Calculated properties

Task: estimate the r2SCAN+rVV10 result for the etch step *Y + *OH + HF(g) + HF(g) → *Y-F + HF(g) + H2O(g) (HF turning OH into H2O, with a second HF as the proton's relay) on hydroxylated bixbyite Y2O3(111), with 3.1 bridging OH per nm² (1.94 nm² cell) (remark: not checked against measurements; a barrierless path may exist; a higher saddle may lie on the way; the product is barely a minimum; the saddle covers only a later part of the step; the saddle covers only part of the step; the saddle may be that of another motion).
Answer: reverse barrier (from the adsorbed products) 0.03 eV

Q: What does DFT-PBEsol give for the band of the bend of SiH bonded to three Si (mixed with the wag of NH2 bonded to Si; 2 modes per cell) at the reacting site after the step N-H* + SiMe3(NMe2) → N-SiMe3* + HNMe2 on dimerized Si(100)-(2×1) slab with one Si–NH2 and one Si–H bond per dimer (all Si–NH2 on the same side of the row) (1.2 nm² cell) (remark: the product may have lower forms)?
A: The harmonic wavenumber (intensity-weighted mean) is 580 cm-1.

Task: estimate the LC-ωPBE-D3(BJ)/SMD//B3LYP-D4 with no outer waters result for the aqueous conversion of [Zn(CH2N5)2(OH)(H2O)]⁻ (distorted tetrahedral, singlet, ligand bound by 2 ring N) to [Zn(CH2N5)2(OH)]⁻ (trigonal planar, singlet, ligand bound by 2 ring N) (balanced by liquid water; ligand, in any protonation state: 5-aminotetrazolate) (remark: not checked against measurements).
Answer: standard Gibbs energy change at 25 °C 13.1 kJ/mol

Task: estimate the transition-state theory on RPBE with r2SCAN+rVV10's prefactor result for a single Ag adatom at an A step (with a square microfacet) of Re(0001) (remark: the same calculation in r2SCAN+rVV10 missed its lab check on barriers; only a scale, as the barrier is under 3 kT).
Answer: rate per path of hopping on the terrace (100 °C) 9e+10 s⁻¹, rate per path of hopping on the terrace (250 °C) 1.9e+11 s⁻¹ and rate per path of hopping on the terrace (400 °C) 3e+11 s⁻¹